DFT results

Compound & Symmetry & Method & Remark & ΔH$_{mix}$ relative to Pb$_2$TeSe (Pmmm) and Pb$_2$TeS (Pmmm) [meV per atom] \\
\hline
Pb$_6$Te$_3$Se$_2$S & Pmm2 & DFT (LDA) & doubtful: the cell and its end members may not have kept one structure & 2.816 \\